LuSF (P63/mmc): theory against experiment

Density. Calculations give 6.57 g/cm³ with DFT-PBE, 6.73 g/cm³ with DFT (r2SCAN) and 6.81 g/cm³ with r²SCAN+rVV10. In the lab it is 6.73 g/cm³ (hexagonal β, X-ray density).